Simulation summary

[GAM] AgCuBiO4 (silver copper bismuth oxide) (Imma), neutral bismuth interstitial, supercell of 28 atoms: D(E) averaged from about 0.4 eV below to about 0.4 eV above E_F = 0.359 states/eV per atom, spin polarization near the Fermi level = 7.06 %, total spin magnetic moment of the cell = 0.872 μB, largest local magnetic moment (spin contribution) = 0.247 μB
[r²SCAN+SOC] Hf2ZrNbN4 (I-4m2): calculated electronic band gap = 0.00 eV
[GGA-PBEsol] Pd-In compound PdIn (C2/m), (100) slab, film 12.2 angstroms in thickness: calculated electronic band gap = 0.00 eV; vs measured: bulk PdIn (B2, Pm-3m): band gap 0 eV (a metal, no gap)
[r²SCAN+D3(BJ)] Zr2SSe2Te (Cm) (remark: doubtful: the gap is so narrow that the bands may be crossed or inverted): calculated direct gap E_g,dir = 0.199 eV
[HSEsol] Mg-Pt-Ga compound MgPtGa3 (I4mm), substitutional lithium impurity at the magnesium site, Li doping level: 20%: D(E) averaged from about 0.4 eV below to about 0.4 eV above E_F = 0.304 states/eV per atom
[HSE] Mg-Rh-Bi compound Mg5Rh6Bi, (010)-oriented film, parent-cubic {110} orientation, thickness of about 13 Å, with replacement of the outermost magnesium by cadmium: WF = 4.48 eV
[LDA] Al2GaN2As (P3m1), neutral nitrogen vacancy (site 1 of 4), 48-atom supercell, referenced to the pure elements (remark: doubtful: it includes the strain energy of another functional's geometry): defect formation enthalpy ΔH_f = 2.71 eV
[r²SCAN] YRh2GaSi (yttrium rhodium gallium silicide) (P4/nmm), (100) slab, film 6.1 angstroms in thickness: calculated electronic band gap = 0.00 eV
[GGA-PBEsol] Sr2Sb2Te (I4/mmm), (101) slab, film 4.2 angstroms in thickness: γ_surf = 0.42 J/m2
[HSE] UNi2In (Fm-3m): D(E) averaged from about 0.4 eV below to about 0.4 eV above E_F = 0.959 states/eV per atom
[HSE] W5Mo3 (R32), (10-10) surface, 4.1 Å film: D(E) averaged from about 0.2 eV below to about 0.2 eV above E_F = 0.734 states/eV per atom
[HSE] Ta-W-Mo compound TaW2Mo, (010)-oriented film, approximately 11 Å thick, indexed in the ordered unit cell, with Ti on the outermost Mo sites: WF = 4.89 eV
[PET-OMAD-S (machine-learned potential)] Rb2NbCl6 (Fm-3m), (111) surface, 5.7 Å film: γ_surf = 0.07 J/m2
[MACE-MPA-0 (machine-learned potential)] In2GaAlSe6 (C2/c): cell volume per atom = 27.5 A^3/atom
[r²SCAN] BaLaTe2 (barium lanthanum telluride) (R-3m), (11-20) slab, film 4.6 angstroms in thickness: WF = 2.36 eV
[r²SCAN] HfTi2N3 (hafnium titanium nitride) (P4/nmm), neutral hafnium vacancy, supercell of 48 atoms: D(E) averaged from about 0.4 eV below to about 0.4 eV above E_F = 0.348 states/eV per atom
[r²SCAN] Ba4Zr3O10 (barium zirconium oxide) (I4/mmm), substitutional phosphorus impurity at the oxygen site (site 3 of 4), sublattice concentration 1/20: a-axis length = 4.210 Å, unit-cell edge length c = 31.37 Å, average distance from the dopant atom to the nearest neighboring atom = 2.682 Å, atomic volume change ΔΩ/Ω_0 = 3.962 %
[r²SCAN] InMnVF6 (indium manganese vanadium fluoride) (P312), (11-20) slab, film 5.5 angstroms in thickness: ionisation energy = 5.19 eV
[GGA-PBEsol] V5B2P (I4/mcm), neutral antisite phosphorus on the vanadium sublattice (14-fold site), supercell of 32 atoms: D(E) averaged from about 0.4 eV below to about 0.4 eV above E_F = 0.460 states/eV per atom
[GGA-PBEsol] Ba-Rh-Ag-In compound BaRhAg2In4 (R-3m): compression modulus = 60 GPa
[r²SCAN] Co2LaBP (I4mm), neutral lanthanum vacancy, supercell of 25 atoms: average displacement of first-nearest-neighbor atoms away from the defect site = -0.021 Å, largest displacement of a host atom = 0.194 Å
[LDA] RbAgGaF6 (C2), (100) surface, 11.5 Å film: ionisation energy = 7.62 eV
[LDA] Mg2Pb (Fm-3m): D(E) averaged from about 0.4 eV below to about 0.4 eV above E_F = 0.143 states/eV per atom
[HSE] Mg3SeTe2 (Cc), (010) slab, film 6.7 angstroms in thickness: ionisation energy = 6.13 eV